A Sc atom occupying a Ti lattice site (Sc$_\text{Ti}$) in titanium sulfide TiS$_{3}$ (P2$_{1}$/m, no. 11) (1 out of 8) was studied in r2SCAN+D3(BJ), where its cell parameter a equals 5.000 Å, its unit cell dimension b equals 3.400 Å, its c-axis length equals 8.851 Å, its mean dopant-site bond length (CN = 8) equals 2.625 Å and its volume change per atom equals 1.578 %. Bi substituting for Ti in B11 TiAg (P4/nmm) (1 in 16) was studied in r2SCAN, where its cell parameter a equals 2.905 Å, its c-axis length equals 8.247 Å, its mean dopant-site bond length (CN = 12) equals 2.947 Å and its volume change per atom equals 1.531 %. An Au atom occupying a Pd lattice site (Au$_\text{Pd}$) in SrCa$_{2}$YPd intermetallic (P2/m, no. 10) (1 out of 6) was studied in r2SCAN, where its cell parameter a equals 5.497 Å, its unit cell dimension b equals 5.798 Å, its c-axis length equals 5.805 Å, its mean dopant-site bond length (CN = 6) equals 2.894 Å and its volume change per atom equals 0.827 %. A Bi atom occupying a Te lattice site (Bi$_\text{Te}$) (site 3 of 6) in Cd$_{4}$Zn$_{3}$SeTe$_{6}$ (R3m, no. 160) (1 out of 18) was studied in r2SCAN, where its cell parameter a equals 4.443 Å, its c-axis length equals 77.30 Å, its mean dopant-site bond length (CN = 4) equals 2.779 Å and its volume change per atom equals 0.214 %. Within r2SCAN, an In atom occupying an Al lattice site (In$_\text{Al}$) in L12 TiAl$_{3}$ (1 out of 24) is found to have a cell parameter a of 3.975 Å, a mean dopant-site bond length (CN = 12) of 2.864 Å and a volume change per atom of 1.416 %. NbWSi$_{2}$C$_{4}$ (P3m1, no. 156) was studied in r2SCAN, where its cell parameter a equals 3.146 Å and its c-axis length equals 11.06 Å. Experiment gives PbZrO3 (Pbam) a density of 8.3 g/cm³. the lead zirconium oxide PbZrO$_{3}$ (R-3, no. 148) was studied in r2SCAN, where its cell parameter a equals 5.561 Å, its c-axis length equals 19.32 Å, its ρ equals 6.671 g/cm3, its avg. NN distance r$_{NN}$ equals 2.134 Å and its Pb–neighbour distance averaged over the 3 closest atoms equals 2.287 Å. Within r2SCAN, Se substituting for O in Rb2IrO2F4 (C2/m) (1 in 8) is found to have a cell parameter a of 10.34 Å, a unit cell dimension b of 6.132 Å, a c-axis length of 4.902 Å, an average distance from the dopant site to its nearest neighbor of 2.315 Å and a volume change per atom of 5.325 %. the scandium niobium oxide ScNbO$_{4}$ (Pnc2, no. 30) was studied in r2SCAN, where its cell parameter a equals 5.105 Å, its unit cell dimension b equals 4.813 Å and its c-axis length equals 5.705 Å. A Bi atom occupying a Se lattice site (Bi$_\text{Se}$) (6-fold site) in barium copper selenide BaCu$_{4}$Se$_{3}$ (Cmcm, no. 63) (1 out of 12) was studied in r2SCAN, where its cell parameter a equals 4.090 Å, its unit cell dimension b equals 15.51 Å, its c-axis length equals 10.28 Å, its mean dopant-site bond length (CN = 6) equals 2.754 Å and its volume change per atom equals 1.879 %. ordered Mg$_{0.25}$Cd$_{0.75}$Se (P3m1, no. 156) was studied in r2SCAN, where its cell parameter a equals 4.311 Å and its c-axis length equals 14.03 Å. Within HSE06, B substituting for Si in Na2In2SiS6 (Cc) (1 in 4) is found to have a cell parameter a of 12.01 Å, a unit cell dimension b of 7.936 Å, a c-axis length of 12.31 Å, a mean dopant-site bond length (CN = 4) of 1.921 Å and a volume change per atom of -1.482 %. Within r2SCAN, Pb$_{3}$S$_{2}$Se (Immm, no. 71) is found to have a cell parameter a of 4.270 Å, a unit cell dimension b of 6.050 Å, a c-axis length of 12.82 Å, a ρ of 7.670 g/cm3, an avg. NN distance r$_{NN}$ of 2.991 Å and a minimum interatomic distance of 2.978 Å. Pt substituting for Co in RuCoCu2 (P4/mmm) (1 in 9) was studied in PBEsol, where its cell parameter a equals 2.505 Å, its c-axis length equals 7.611 Å, its mean dopant-site bond length (CN = 12) equals 2.583 Å and its volume change per atom equals 1.170 %. Os substituting for Fe in Mn6FePt (P4/mmm) (1 in 4) was studied in PBEsol (remark: doubtful), where its cell parameter a equals 3.596 Å, its c-axis length equals 7.101 Å, its mean dopant-site bond length (CN = 12) equals 2.532 Å and its volume change per atom equals 1.440 %. An Y atom occupying a Hf lattice site (Y$_\text{Hf}$) (10-fold site) in Hf$_{2}$PtGa$_{2}$ intermetallic (C2/m, no. 12) (1 out of 12) was studied in r2SCAN, where its cell parameter a equals 10.11 Å, its unit cell dimension b equals 4.098 Å, its c-axis length equals 9.692 Å, its mean dopant-site bond length (CN = 10) equals 3.049 Å and its volume change per atom equals 1.468 %.